Simulation summary

* underdense amorphous InGaZnO4 of density 5.53 g/cm³, Zn atom (neighbours O at 1.86, 1.96 and 2.04 Å; nearest metal Ga at 2.76 Å; 2.26 Å from the defect) at an O vacancy with one H 2.6 Å away (charge 0; as H on metal; the missing O was bonded to 1 Ga and 3 Zn; the metals nearest to the vacant site are Ga at 2.0 Å, Zn at 2.3 Å, Zn at 2.6 Å, Zn at 2.8 Å and Zn at 3.3 Å): LAK on r²SCAN geometries (remark: not checked against measurements; a learned potential made the glass; the structure isn't a minimum in HSE06; it may ionize in a larger cell; the isotropic part lacks core polarization; this form is never the stable one in HSE06) ⁶⁷Zn isotropic hyperfine parameter A_iso 132 MHz, smallest-magnitude ⁶⁷Zn A-tensor principal component 125 MHz, principal ⁶⁷Zn hyperfine coupling constant of intermediate magnitude 127 MHz, largest-magnitude ⁶⁷Zn A-tensor principal component 143 MHz
* amorphous Ga-Zn oxide (Ga:Zn = 1:5), Zn atom (neighbours O at 1.92, 1.99 and 2.03 Å; H at 1.71 Å; nearest metal Zn at 2.93 Å; 1.71 Å from the defect) at an O vacancy holding one H (charge 0; as H on metal; the missing O was bonded to 5 Zn; nearest metals Zn at 2.0 Å, Zn at 2.2 Å, Zn at 2.2 Å, Zn at 2.4 Å and Zn at 2.5 Å): LAK on r²SCAN geometries (remark: not checked against measurements; a learned potential made the glass; it may ionize in a larger cell; the isotropic part lacks core polarization; this form is never the stable one in HSE06) ⁶⁷Zn isotropic hyperfine parameter A_iso 14.5 MHz, smallest-magnitude ⁶⁷Zn A-tensor principal component 13.1 MHz, principal ⁶⁷Zn hyperfine coupling constant of intermediate magnitude 13.2 MHz, largest-magnitude ⁶⁷Zn A-tensor principal component 17.1 MHz